Calculated properties

Within TM, RuAg₆Ir₂ (#71) is found to have a calculated bandgap energy of 0.00 eV.
Within HSEsol+SOC, the (100) surface plane of stannite Cu₂HgGeTe₄ (#121) (film 12.3 angstroms in thickness) is found to have a calculated bandgap energy of 0.32 eV.
The (110) surface plane of MnFeCoPd (#99) (film 7.7 angstroms in thickness) was studied in DFT-PBEsol, where its work function φ equals 4.70 eV.
Within HSE06+D3(BJ), a sheet of Pt3TeSe5 (R3) (2 layers) (remark: doubtful) is found to have a VBM depth below vacuum of 5.51 eV.
The Zn_Ni defect in Pt₅NiP (#123) (1-in-4 replacement) was studied in DFT-PBEsol (remark: doubtful), where its unit cell dimension a equals 3.862 Å, its c lattice constant equals 6.845 Å, its mean dopant–neighbour distance over the 12 closest atoms equals 2.767 Å and its relative variation of the volume per atom equals 0.698 %.
Within MS0, MgPt₆Sn (#123) is found to have an electronic DOS in a window of about ±0.4 eV centered on the Fermi energy of 0.572 states/eV per atom.
The Vac_Cd⁰ defect in copper cadmium germanium sulfide (Cu₂CdGeS₄) (#121) (32-atom host supercell, chemical potentials taken from the elemental phases) was studied in MS0 (remark: doubtful: it includes the strain energy of another functional's geometry), where its formation energy E_f equals 1.86 eV.
Within DFT-PBEsol, V₂MoCr (#123) is found to have a cell volume per atom of 13.0 Å³/atom.
Within r2SCAN+D3(BJ), the Cd_Ni defect in CdI2-type nickel dioxide (16.7% Cd-doped) is found to have a unit cell dimension a of 2.857 Å, a c lattice constant of 4.350 Å, a mean dopant–neighbour distance over the 6 closest atoms of 2.103 Å and a relative variation of the volume per atom of 5.037 %.
A neutral H interstitial in Sr4Zn3Si (Pmm2) (32-atom cell) was studied in optB88-vdW, where its electronic DOS in a window of about ±0.4 eV centered on the Fermi energy equals 0.692 states/eV per atom.
Al4B3P3As4 (R3m) was studied in DFT-PBEsol, where its calculated largest Eg near the Fermi energy equals 0.317 eV and its calculated HOMO-LUMO energy gap ΔEHL equals 0.317 eV.
The Vac_Ni⁰ defect (7-fold site) in Ca₃Pt₂Ni₇ (#166) (36-atom host supercell, chemical potentials taken from the elemental phases) was studied in DFT-r2SCAN (remark: doubtful: it includes the strain energy of another functional's geometry), where its formation energy E_f equals 1.18 eV.